HSE06 on r2SCAN geometries run on InGaZnO4 (amorphous, quench rate = 3 K/ps), O atom (bonded to 2 In, 1 Ga and 1 Zn; 3.94 Å from the defect) at an O vacancy holding one H (charge +1; as H on metal; the missing O was bonded to 2 Ga and 1 Zn; nearest metals Ga at 1.8 Å, Ga at 2.0 Å, Zn at 2.7 Å, Zn at 2.9 Å and Zn at 3.2 Å) (remark: such values missed their lab check; a learned potential made the glass; the sign means little, as η is near 1) finished: ¹⁷O quadrupole coupling constant (C_Q) = 2.57 MHz